Computed values

## Al3Rh5 [Cmmm, orthorhombic], -0.5% biaxial strain in the (001) plane
DFT (PBEsol) results
density of states within about 0.2 eV of the Fermi level: 0.639 states/eV per atom
energy relative to the unstrained cell: 0.812 meV/atom
mean in-plane stress, positive in tension: -1.830 GPa

## Al2CuTi2 [I4mm, tetragonal], +2% biaxial strain in the (001) plane
WC results
density of states within about 0.2 eV of the Fermi level: 0.674 states/eV per atom

## Cu5CoPd3Pt [Pmm2]
DFT (r2SCAN) results
density of states within about 0.2 eV of the Fermi level: 0.548 states/eV per atom
spin polarisation near the Fermi level: -19.67 %
largest spin moment on one atom: 2.108 μB

## Ag3RhLa4 [Pmm2, orthorhombic], -2.25% biaxial strain in the (100) plane, other dimensions held
r2SCAN+D3(BJ) results
density of states within about 0.2 eV of the Fermi level: 0.822 states/eV per atom
energy relative to the unstrained cell: 12.51 meV/atom
mean in-plane stress, positive in tension: -3.467 GPa

## Ni3Ir5 [I-4m2, tetragonal]
HISS+SOC results
density of states within about 0.2 eV of the Fermi level: 0.770 states/eV per atom

## FeTi2Si2 [C2/m]
DFT (r2SCAN) results
density of states within about 0.2 eV of the Fermi level: 0.502 states/eV per atom

## PbPtMgLi [F-43m, cubic]
rMS-RPBEl results
density of states within about 0.2 eV of the Fermi level: 0.267 states/eV per atom
mean Fermi velocity: 9.617 10⁵ m/s

## CoNiSe3 [Cmc21, orthorhombic]
DFT (PBEsol) results
density of states within about 0.2 eV of the Fermi level: 0.689 states/eV per atom

## VNbFe4 [F-43m], on the lattice of VReFe4
SCAN results
remark: doubtful: the cells may be in different spin or electronic states, so their differences needn't come from the stated change
density of states within about 0.2 eV of the Fermi level: 0.867 states/eV per atom
spin polarisation near the Fermi level: 39.61 %
largest spin moment on one atom: 2.108 μB

## 1T-VSeS [P3m1]
SCAN results
density of states within about 0.2 eV of the Fermi level: 0.806 states/eV per atom
mean Fermi velocity: 2.792 10⁵ m/s

## Ba2IrCuO6 [I4/m]
DFT (PBEsol) results
remark: doubtful: a missing or small moment may come from starting with too little spin, or none
density of states within about 0.2 eV of the Fermi level: 1.037 states/eV per atom
largest spin moment on one atom: 0.000 μB

## Sn4Ag2Co [C2/m, monoclinic], on the lattice of PdAg2Sn4
optPBE-vdW results
density of states within about 0.2 eV of the Fermi level: 0.470 states/eV per atom

## U2KSe6 [Immm, orthorhombic]
MS-B86bl results
density of states within about 0.2 eV of the Fermi level: 1.207 states/eV per atom
spin polarisation near the Fermi level: 91.71 %
largest spin moment on one atom: 1.884 μB

## LaSi4C4 [P-6m2, hexagonal]
DFT (PBEsol) results
density of states within about 0.2 eV of the Fermi level: 0.361 states/eV per atom

## Al2In [P-3m1, trigonal], -3% biaxial strain in the (0001) plane
WC results
density of states within about 0.2 eV of the Fermi level: 0.402 states/eV per atom
mean Fermi velocity: 12.95 10⁵ m/s
energy relative to the unstrained cell: 15.04 meV/atom
mean in-plane stress, positive in tension: -4.125 GPa

## Pt3TcO6 [Cmmm, orthorhombic]
PBEsol+U results
density of states within about 0.2 eV of the Fermi level: 0.421 states/eV per atom

## 1T-PdSe2 [P-3m1]
DFT-LDA results
density of states within about 0.2 eV of the Fermi level: 0.408 states/eV per atom
mean Fermi velocity: 5.793 10⁵ m/s

## cubic BaFeO3 [Pm-3m], +2.4% uniaxial strain along [111]
DFT (PBEsol) results
density of states within about 0.2 eV of the Fermi level: 0.232 states/eV per atom
spin polarisation near the Fermi level: -19.23 %
largest spin moment on one atom: 2.854 μB
energy relative to the unstrained cell: 5.707 meV/atom
uniaxial stress, positive in tension: 6.563 GPa

## Sn3CuBa [I4mm, tetragonal]
DFT (r2SCAN) results
density of states within about 0.2 eV of the Fermi level: 0.246 states/eV per atom

## NbMoMgC [P-3m1], on the lattice of NbMoInC
HSEsol results
density of states within about 0.2 eV of the Fermi level: 0.492 states/eV per atom

## ZnLiPtPd [I4/mmm, tetragonal]
hybrid DFT (HSE06) results
density of states within about 0.2 eV of the Fermi level: 0.167 states/eV per atom
shear modulus (Hill average): 58.40 GPa
Young's modulus (Hill average): 151.3 GPa
elastic constant C11: 210.2 GPa
elastic constant C12: 58.84 GPa
elastic constant C13: 93.98 GPa

## AgNb4 [I4/m, tetragonal], on the lattice of Mo4Ag
DFT (PBEsol) results
density of states within about 0.2 eV of the Fermi level: 0.928 states/eV per atom
shear modulus (Hill average): 74.90 GPa
Young's modulus (Hill average): 205.0 GPa
elastic constant C11: 364.5 GPa
elastic constant C12: 191.3 GPa
elastic constant C13: 220.5 GPa

## Ni5Co4Ru [P3m1, trigonal]
PBEsol+SOC results
density of states within about 0.2 eV of the Fermi level: 1.303 states/eV per atom
largest spin moment on one atom: 1.686 μB
largest orbital moment on one atom, in size: 0.072 μB

## ordered InP0.8As0.2 [R-3m, rhombohedral]
DFT (PBEsol) results
remark: doubtful
density of states within about 0.2 eV of the Fermi level: 0.467 states/eV per atom

## Sn5Mg3 [Pmmm, orthorhombic], on the lattice of In3Sn5
r2SCAN+rVV10 results
remark: doubtful
density of states within about 0.2 eV of the Fermi level: 0.421 states/eV per atom

## ZrVCrN3 [P3m1, trigonal], +1.5% biaxial strain in the (0001) plane
DFT-LDA results
density of states within about 0.2 eV of the Fermi level: 0.581 states/eV per atom
spin polarisation near the Fermi level: -3.11 %
largest spin moment on one atom: 1.671 μB
magnetocrystalline anisotropy (positive for an easy axis): -0.001 meV/atom
magnetocrystalline anisotropy per volume (positive for an easy axis): -0.012 MJ/m³
orbital moment of the most magnetic element: -0.019 μB

## AlB4NP4 [R3m, rhombohedral], at 5 GPa
DFT (r2SCAN) results
density of states within about 0.2 eV of the Fermi level: 0.162 states/eV per atom

## Co2Cu [I4/mcm]
DFT (PBEsol) results
density of states within about 0.2 eV of the Fermi level: 1.106 states/eV per atom
spin polarisation near the Fermi level: -70.49 %
largest spin moment on one atom: 1.685 μB

## Nb3TiCN3 [P3m1, trigonal]
hybrid DFT (HSE06) results
density of states within about 0.2 eV of the Fermi level: 0.321 states/eV per atom

## Cd3Zn2Se3Te2 [R3m], at 1 GPa
mBEEF results
density of states within about 0.2 eV of the Fermi level: 0.227 states/eV per atom

## Nb6Cr [C2/m], +1% biaxial strain in the (010) plane
DFT (PBEsol) results
density of states within about 0.2 eV of the Fermi level: 1.272 states/eV per atom
energy relative to the unstrained cell: 2.303 meV/atom
mean in-plane stress, positive in tension: 2.309 GPa

## V2Pt3 [Immm], -3% biaxial strain in the (100) plane
AM05 results
density of states within about 0.2 eV of the Fermi level: 0.847 states/eV per atom